{"compound": "oxygen-deficient Al-doped rutile TiO2 (4 Ti-site Al and 2 O vacancies in 8 f.u.)", "system": "lowest-energy configuration found, zero stress", "method": "PBEsol", "remark": "not checked against measurements; the rutile cell is probably only metastable", "energy relative to 0.5 rutile TiO2 + 0.25 corundum Al2O3 [meV per formula unit]": 377.1}